{"formula": "gas-phase reaction e + MoH₃ → MoH₂ + H⁺ + 2e", "xc": "ωB97M-V//ωB97X-D3(BJ)", "remark": "not checked against measurements", "thermochemical threshold energy at 0 K [eV]": 15.91}
{"formula": "diamond cubic Si", "sg": "Fd-3m", "case": "vacancy of Si next to a vacancy of Si, charge +1, spin 1/2, about C2h symmetry, nucleus: Si with 4 Si at 2.34 to 2.38 Å, 3.86 Å from the atom with the most spin, mean of 4 alike", "xc": "HSE06", "remark": "the ground state is unsure; not the lowest state that a search found", "net spin on the atom (in its Voronoi cell) [electrons]": 0.014, "net s spin on the atom (in its PAW sphere) [electrons]": 0.002, "net p spin on the atom (in its PAW sphere) [electrons]": 0.005}
{"formula": "Mg/O co-substituted zinc-blende GaN with cation-site Mg and anion-site O fractions of 8.33% and 8.33% respectively", "case": "stress-free, one quasi-random Ga44Mg4N44O4 cell", "xc": "HSE06 on r2SCAN+rVV10 geometries", "remark": "this method missed its lab check", "calculated band gap (counting any defect levels) [eV]": 2.97}
{"formula": "two-atom system of uncharged C and F in free space", "case": "lowest electronic state found, head-on collision, by centre-of-mass energy", "xc": "scalar-relativistic MP2", "remark": "not checked against measurements", "distance of closest approach (at 1000 eV) [Å]": 0.2289, "distance of closest approach (at 3000 eV) [Å]": 0.1255}
{"formula": "ScOs3B4", "sg": "Cmcm", "case": "r2SCAN structure, axes a < c < b", "xc": "r2SCAN", "product ρλ of resistivity and mean free path (constant mean free path, along a) [×10⁻¹⁶ Ω m²]": 20.6, "product ρλ of resistivity and mean free path (constant mean free path, along b) [×10⁻¹⁶ Ω m²]": 333, "product ρλ of resistivity and mean free path (constant mean free path, along c) [×10⁻¹⁶ Ω m²]": 17.5, "product ρλ of resistivity and mean free path (constant mean free path, from the conductivity's mean over directions) [×10⁻¹⁶ Ω m²]": 27.6}
{"formula": "clean cobalt (0001) surface", "case": "ordered monolayer of the phosphonic acid C8H19O3P (R-PO(OH)2 → RPO3* + H2, R = octyl)", "xc": "BEEF-vdW on rev-vdW-DF2 geometries", "remark": "not checked against measurements; a small difference, which magnifies errors", "reaction energy per added molecule (on going from 3.17 to 3.81 per nm², negative if favourable) [eV]": 0.8, "reaction energy per added molecule (on going from 3.81 to 4.76 per nm², negative if favourable) [eV]": -3.0}
{"formula": "AlMe2Cl adsorbed on AlN(0001), with three F for every four top Al atoms", "case": "coverage 1.00 per nm², reacted: split into AlC2H6 (on Al and F) and Cl (on Al), 1 Al-Cl bond opened", "xc": "HSE06-D3//r2SCAN+rVV10", "remark": "not checked against measurements; the slab has an unscreened polarization field; counts from the monomer, though the vapour can be largely dimers; other products may be lower", "reactive adsorption energy from the gas (negative if exothermic) [eV]": -4.07}
{"formula": "platinum", "sg": "Fm3̄m", "case": "freestanding 2.94 nm (100) film, 15 atomic layers", "xc": "PBEsol", "density of states at the Fermi level [states/(eV atom)]": 2.09}
{"formula": "monoclinic hafnium oxide", "case": "hafnium-site boron, charge 0, C1 symmetry, atom: the defect's B, with 3 O and 1 Hf as neighbours", "xc": "r2SCAN", "single-atom (Einstein) wavenumber (stiffest axis, with all other atoms held) [cm-1]": 1136, "single-atom (Einstein) wavenumber (middle axis, with all other atoms held) [cm-1]": 975, "single-atom (Einstein) wavenumber (softest axis, with all other atoms held) [cm-1]": 639}
{"formula": "amorphous InGaZnO₄", "case": "Zn atom (neighbours O at 2.02 and 2.09 Å; H at 1.63 and 1.70 Å; nearest metal Ga at 3.08 Å; 1.54 Å from the defect) at an O vacancy holding two H (charge 0; as two H on metals; the missing O was bonded to 1 Ga and 2 Zn; nearest metals Zn at 1.5 Å, Zn at 2.7 Å, Zn at 2.8 Å, Zn at 3.5 Å and Ga at 3.5 Å)", "xc": "r2SCAN ΔSCF", "remark": "not checked against measurements; a learned potential made the glass; the structure isn't a minimum in HSE06; includes a lasting rearrangement of the glass", "core-level Zn 2p binding-energy shift (relative to its element's mean in the defect-free film) [eV]": 0.48}
{"formula": "amorphous In-Ga-Zn oxide (In:Ga:Zn = 10:1:1)", "case": "O atom (neighbours Zn at 2.01 Å (which has 5 O), In at 2.12 Å (5 O), In at 2.19 Å (6 O), In at 2.24 Å (6 O); 2.55 Å from the defect) at an O vacancy holding one H (charge +1; as H on metal; the missing O was bonded to 4 In; nearest metals In at 2.0 Å, In at 2.3 Å, In at 2.6 Å, In at 2.7 Å and Ga at 3.4 Å)", "xc": "r2SCAN ΔSCF", "remark": "not checked against measurements; a learned potential made the glass; without the cell's charged background, about 0.2 eV higher per unit of positive charge", "core-level O 1s binding-energy shift (relative to its element's mean in the defect-free film) [eV]": -0.11}
{"formula": "hydroxylated monoclinic ZrO2(-111), with 4.5 bridging OH per nm²", "case": "reaction HfCl4 → HfCl3* + Cl*, 1.33 nm² cell, gas at 10 Pa", "xc": "transition-state theory on ωB97M-V//r2SCAN+rVV10", "remark": "r2SCAN+rVV10 missed its lab check on sticking probabilities; an unconfirmed saddle; includes a rearrangement of the surface; the saddle may be that of another motion; with estimated vibrations", "log10 of the rate constant of the reaction from the adsorbed state in s⁻¹ (250 °C)": -0.8}